Simulation summary

crystal & symmetry & case & theory & result \\
\hline
SrAs$_{2}$O$_{6}$ & P6$_{3}$/mcm & - & r2SCAN meta-GGA & ρ 4.94 g/cc; decomposition energy (negative if stable) -94 meV atom⁻¹; E$_{coh}$ 4.67 eV atom⁻¹ \\
PbFCl-type SrIF & - & - & r²SCAN+rVV10 & ρ 4.90 g/cc; decomposition energy (negative if stable) -61 meV atom⁻¹; E$_{coh}$ 4.60 eV atom⁻¹ \\
scandium titanium nitride ScTiN$_{2}$ & R$\bar{3}$m & - & r2SCAN meta-GGA & ρ 4.87 g/cc; decomposition energy (negative if stable) -1 meV atom⁻¹; E$_{coh}$ 6.64 eV atom⁻¹ \\
calcium titanium oxide Ca$_{2}$TiO$_{4}$ & Pbam & - & r2SCAN meta-GGA & ρ 3.77 g/cc; decomposition energy (negative if stable) 43 meV atom⁻¹; E$_{coh}$ 6.23 eV atom⁻¹ \\
nickel platinum silicide NiPt$_{3}$Si$_{4}$ & P2$_{1}$/m & - & DFT-LDA & ρ 11.29 g/cc; decomposition energy (negative if stable) 5 meV atom⁻¹; total DOS at the Fermi energy 0.27 per eV per atom \\
silver zinc fluoride Ag$_{3}$ZnF$_{6}$ & P2$_{1}$/c & - & r2SCAN meta-GGA & ρ 6.16 g/cc; decomposition energy (negative if stable) 15 meV atom⁻¹; E$_{coh}$ 3.17 eV atom⁻¹ \\
CsHoTe2 & R-3m & no spin & r²SCAN+rVV10 & ρ 5.99 g/cc \\
aluminum bismuth antimonide Al$_{2}$BiSb & I$\bar{4}$2d & - & r²SCAN+rVV10 & ρ 5.24 g/cc; E$_{coh}$ 3.31 eV atom⁻¹ \\
In$_{2}$TeSe$_{4}$ & I4/m & - & r²SCAN+rVV10 & ρ 5.61 g/cc; decomposition energy (negative if stable) -2 meV atom⁻¹; E$_{coh}$ 3.15 eV atom⁻¹ \\
strontium silver tin fluoride Sr$_{7}$AgSn$_{8}$F$_{48}$ & I4/mmm & - & r²SCAN0 & ρ 3.30 g/cc; decomposition energy (negative if stable) 15 meV atom⁻¹ \\
ScSbTe$_{3}$ & P2$_{1}$/m & - & r²SCAN+rVV10 & ρ 5.72 g/cc; decomposition energy (negative if stable) 12 meV atom⁻¹; E$_{coh}$ 3.68 eV atom⁻¹ \\
intermetallic GdPd$_{2}$Ga & Pnma & - & r2SCAN meta-GGA & ρ 9.88 g/cc; decomposition energy (negative if stable) -16 meV atom⁻¹; E$_{coh}$ 4.65 eV atom⁻¹; total DOS at the Fermi energy 0.52 per eV per atom \\